Simulation summary

Ru3Co2Ga5 intermetallic (R-3m) was studied in MACE-MPA-0 (machine-learned potential), where its shear modulus (Hill average) equals 77.43 GPa, its Young's modulus (Hill average) equals 203.7 GPa, its elastic constant C11 equals 293.7 GPa, its elastic constant C12 equals 132.5 GPa, its elastic constant C13 equals 127.4 GPa and its elastic constant C33 equals 295.6 GPa.
Within GW (G0W0 from PBEsol), potassium tantalum selenide (KTaSe2) (P63/mmc) is found to have a calculated band gap of 0.98 eV.